Q: What does r2SCAN on HSE06 geometries give for Cr on In's site in bixbyite In2O3 (Ia-3) (charge +1, spin 1, on the In site with 6 O at a mean 2.19 Å, about C2 symmetry, nucleus: In with 6 O at 2.12 to 2.32 Å, 3.82 Å from the atom with the most spin, mean of 2 alike)?
A: The quadrupole coupling eQVzz/h of ¹¹⁵In is 202 MHz and the net spin on the atom (in its Voronoi cell) is 0.002 electrons.